Simulation summary

Compound & Space group & Case & Functional & Surface energy [J/m2] \\
\hline
La₃SnN₂ & Pmmn & (011) facet, Sn termination above La₂N & r2SCAN+rVV10 & 1.02 \\
TaRh₂ & Pnma & (100) facet, Rh termination above Rh and Ta & r²SCAN & 2.64 \\
Sc₂Mn₂GeSiC & Cm & (010) facet, Sc₂Mn₂GeSiC termination above Sc₂Mn₂GeSiC & r²SCAN & 1.91 \\
Y2ZnS4 & Pnma & (100) surface, ending in Y over 2 S & r²SCAN & 0.83 \\
Ba₃Cr₂WO₉ & P6₃/mmc & (101̄2) facet, a half-occupied layer of Ba termination above BaO₂ & r2SCAN+U & 1.30 \\
RbLuS₂ & R3̄m & (101̄1) facet, a half-occupied layer of Rb termination above S & r2SCAN+rVV10 & 0.69 \\
Sc₂CrF₈ & C2/m & (010) facet, 2 F termination above Sc₂CrF₄ & r2SCAN+U & 0.47 \\
delafossite CuInO2 & R-3m & (01-15) surface, ending in half a plane of InO2 over Cu & r²SCAN & 1.20 \\